Computed values

When Cu2ScInW4O16 [C2] is calculated with DFT-PBEsol, the longitudinal wave speed cL in a polycrystal is 5.133 km/s, the polycrystalline shear wave velocity is 2.579 km/s and the θD from the mean sound velocity is 383.2 K.

We ran AM05 on V3Zn6Al2Ga [C2/m] (at 4 GPa) and found that its calculated energy gap is 0.00 eV.